According to OFR2, a neutral Sr vacancy defect in SrZr2Pt2 intermetallic [I4/mmm, tetragonal] (pure-element reservoirs, 25-atom supercell) (remark: doubtful: it includes the strain energy of another functional's geometry) has an energy of formation of 2.59 eV. At the rVV10 level, VWS3Te [P3m1, trigonal] shows a near-Fermi-level density of states (DOS, window half-width ≈ 0.4 eV) of 0.323 states/eV per atom, a spin polarisation of the electronic states near the Fermi level of -32.26 % and a largest local spin magnetic moment μ_spin of 0.771 μ_B. At the mTASK level, an Ag2SO3(001) slab [P21/c, monoclinic] (4.7 Å thick) shows an electron affinity (EA) of 1.70 eV. At the HSE06 level, an Al-on-Mg substitution in MgYRh intermetallic [Pnma, orthorhombic] (on 1 of 8 sublattice sites) shows a ΔE_sub of -0.84 eV.